Calculated properties

| crystal | symmetry | case | method | remark | result |
|---|---|---|---|---|---|
| Al7N8Sc | Cm | Cd_Sc, alloy with ordered site occupancies | r2SCAN | this charge state isn't settled | nearest-neighbour Cd–N distance, charge state +1 2.08 Å; displacement of Cd from the lattice site in charge state +1 0.09 Å |
| amorphous In-Ga oxide (In:Ga = 2:1) | - | O atom (bonded to 1 In and 2 Ga; to 3 In and 1 Ga without the defect; 2.45 Å from the defect) at an O vacancy with one H 2.6 Å away (charge -1; as H on metal; the missing O was bonded to 3 In and 1 Ga; the metals nearest to the vacant site are In at 1.7 Å, Ga at 2.2 Å, In at 2.2 Å, Ga at 2.5 Å and Ga at 3.5 Å) | HSE06 on r2SCAN geometries | such values missed their lab check; a learned potential made the glass; metals trap two of the electrons, and in HSE06 such forms are almost never as stable as charge +1 | ¹⁷O quadrupolar coupling constant C_Q -5.96 MHz |
| one Ar atom on free-standing monolayer H-phase MoSe2 with a single Se → O substitution in the upper Se layer | - | - | rev-vdW-DF2 on r2SCAN+rVV10 geometries | r2SCAN+rVV10 missed its lab check on the few such cases measured; bonds of the sheet break open; new bonds form within the sheet; assumes that the spin changes freely; partly strain, at r2SCAN+rVV10's lattice constant | activation energy Ea for passing through the sheet, starting from the upper-side physisorption well 8.49 eV |
| a Ga dangling bond (backed by three N) with added OH near the interface of SiO2 on the polar faces of GaN | - | 0.6 Å into the GaN from interface 1, the Ga face, (0001), of GaN against SiO2 | TASK | one site in one model; shallow levels aren't counted; a lower structure may be missing; the passivant also bonds to other atoms | charge state stable throughout the band gap of GaN 0.00 e |
| OsAl | Pm-3m | interstitial Br, under 1 bar of Br2, if no compound forms | r2SCAN | not checked against measurements; the small cell strains the interstitial, raising its energy | log10 of the equilibrium concentration of dissolved Br in atoms per host atom at 100 °C -117.8; log10 of the equilibrium concentration of dissolved Br in atoms per host atom at 400 °C -67.5; log10 of the equilibrium concentration of dissolved Br in atoms per host atom at 800 °C -44.2 |
| HfO2 (amorphous) between the (111) faces of two platinum electrodes | - | O atom (bonded to 1 H at 0.99 Å and 3 Hf at 2.23 to 2.66 Å; bonded to the added H; 2.8 Å into the amorphous HfO2 from the electrode's outer plane) at H on O's site (1.9 Å into the amorphous HfO2 from the electrode's outer plane) in a stack | PBEsol ΔSCF on r2SCAN geometries | atoms' shifts narrowly missed their lab check; one small model of the interface; the stack has a lower, rebuilt form; includes a wider rearrangement of the stack; atoms move off their sites; the shift's zero is unsure by a few tenths of an eV | O 1s XPS chemical shift from the mean binding energy 3–5.5 Å from the metal electrode in defect-free amorphous HfO2 0.81 eV; initial-state term of ΔEB(O 1s) relative to the mean EB at 3–5.5 Å from the metal in defect-free amorphous HfO2 0.83 eV; final-state relaxation contribution to the O 1s BE shift relative to the average for atoms 3 to 5.5 Å from the metal in pristine amorphous HfO2 -0.02 eV |
| wolfram | Im-3m | randomly distributed substitutional Ti on W sites, 6.0 defects per 100 lattice sites | r2SCAN on PBEsol geometries | - | approx. W share of PDOS(EF) 93 %; approx. Ti share of PDOS(EF) 7 % |
| Si-substituted Hf site at the (-111) twin boundary of monoclinic-phase HfO2 | - | charge state q = 0, one solute per 1.32 nm² of boundary | r2SCAN | not checked against measurements | effect of solute on work of separation, per solute atom, Rice-Wang (positive = cohesion-enhancing, negative = embrittling), without solute rearrangement to other surface sites 2.63 eV; ΔW_sep (solute at its as-cleaved surface site) 0.32 J m⁻²; free-surface segregation energy ΔE_seg^FS in HfO2, relative to the solute on a substitutional bulk site, with the solute where cleavage leaves it (negative = segregation favored) 1.16 eV |
| gas-phase dissociative electron attachment e⁻ + MgCp2(OH2) → MgCp2⁻ + H2O | - | - | r2SCAN-D4//ωB97X-D3(BJ) | not checked against measurements | thermodynamic threshold (T = 0 K) 0.51 eV |
| Ru(acac)2(CO)2 adsorbed on Ru(10-15) precovered with 4.1 CH3 per nm² | - | 1.69 nm² cell, acac: acetylacetonate | r2SCAN+rVV10//rev-vdW-DF2 | the same calculation in rev-vdW-DF2 missed its lab check on clean surfaces; an adsorbed state may be short-lived | shift in adsorption energy vs. the clean surface (positive if weaker) 1.04 eV |
| O vacancy near the interface of HfO2/SiO2 on Si(001) (model 2) | - | located 4.6 Å into the amorphous HfO2 film from interface 3, the second SiO2/HfO2 interface, bonded to 3 Hf atoms | r2SCAN | one site in one model; one charge is only metastable; the glass itself may hold the carrier; a lower structure may be missing; the same calculation in HSE06 missed its lab check | E(+2/0) − EV, with EV of Si 1.17 eV |
| gaseous NbF2Cl | - | name: chlorodifluoroniobium | G0W0@ωB97X-D3(BJ)//ωB97X-D3(BJ) | not checked against measurements | binding energy of occupied level 13, counted from the highest, with levels of like energy grouped 36.5 eV |